Simulation summary

| Compound | System | Functional | Energy of substitution [eV] |
|---|---|---|---|
| fcc Ni | point defect Fe$_{Ni}$, on 1 of 27 sublattice sites | DFT-PBE | -0.42 |